Formula & Space group & System & Method & Remark & Result \\
\hline
Sb-for-Zr substitution in amorphous Cu$_{50}$Zr$_{50}$ & - & mean over sites & r²SCAN & a learned potential made the glass & Bader charge of Sb -0.80 e; Bader region volume of the Sb atom 25.7 Å3; local magnetic moment of Sb 0 μB; minimum interatomic distance to Sb 2.71 Å \\
RhAl (rhodium aluminide) & Pm-3m, No. 221 & vacancy-mediated Sb diffusion, on Al's site, paired with a vacancy of Al & r²SCAN & - & q$_{Bader}$(Sb) at the transition state 0.54 e; magnetic moment of Sb at the transition state 0 μB; defect relaxation volume in the saddle-point configuration 9.1 Å3; minimum Sb-Rh distance at the transition state 2.59 Å; minimum Sb-Al distance at the transition state 3.02 Å \\
hydroxylated α-Al2O3(0001), with 15.3 bridging OH per nm² & - & Sb atom (in C4H12N2Sb; bonded to 2 N, and to O of the surface) of the adsorbed product of the step O-H* + Sb(NMe2)3 → O-Sb(NMe2)2* + HNMe2, coverage 0.73 per nm² & r²SCAN on r²SCAN+rVV10 geometries & the product may have lower forms & ground-state partial charge on Sb from Bader analysis 1.76 e \\